Formula & Space group & Case & Method & Result & expt. \\
\hline
GeS2Br6F6 & Pa-3 & - & r2SCAN+D4 & density 2.87 g/cm³; energy above competing phases 29 meV/atom & - \\
CoPS & #31 & - & r²SCAN & calculated band gap 0.48 eV & CoPS (pyrite-type derivative, tetragonal): band gap 0.4 eV (298 K) \\
CrAs$_2$O$_7$ & #4 & element: Li & r2SCANh & mean binding energy of Li in the voids 4.92 eV per atom; mean voltage on filling with Li 4.92 V; swelling on filling with Li 2.3 %; calculated band gap once filled with Li 4.20 eV; mean voltage of filling it with Li 4.92 V & - \\
perovskite SrHfS3 & Pnma & start: r²SCAN & GW (G0W0 from r2SCAN) & calculated band gap 2.67 eV & - \\
Rh4B & Cmcm & - & r²SCAN & net moment 0.00 μB per atom & - \\
rubidium manganese fluoride Rb$_2$MnF$_5$ & #123 & bands: r2scan & r²SCAN & width W of the frontier d bands 3.15 eV; strongest hopping in the frontier d bands 0.392 eV; spread of the frontier d orbitals' levels 2.64 eV & - \\
Cr$_2$GaN MAX phase & - & - & r²SCAN & net moment 0.00 μB per atom & - \\
potassium mercury vanadium oxide KHgVO$_4$ & #63 & - & r²SCAN & volume 16.6 Å³ per atom & - \\
lithium iron oxide Li$_4$Fe$_3$O$_8$ & #213 & - & r2SCAN+U & volume 9.3 Å³ per atom & - \\
radium copper tin selenide RaCu$_4$SnSe$_4$ & #38 & - & HSE & calculated least direct gap 1.33 eV; density 6.53 g/cm³; energy above competing phases 41 meV/atom & - \\
Cr3O4 & Immm & - & r²SCAN & volume 10.2 Å³ per atom & - \\
BaAl$_2$GeSi & #107 & - & r²SCAN & bulk modulus 51 GPa & - \\